Simulation summary

compound & symmetry & case & functional & result \\
\hline
GaAl2Sb3 & No. 44 & - & PET-OMat-S (machine-learned potential) & polycrystalline shear modulus in the Voigt-Reuss-Hill approximation 28.98 GPa; Young's modulus (Voigt–Reuss–Hill average) 72.49 GPa \\
ordered Mg0.5Hg0.5S & No. 160 & +3% biaxial strain in (0001), no Poisson relaxation & GGA-PBEsol & calculated lowest direct bandgap 0.555 eV \\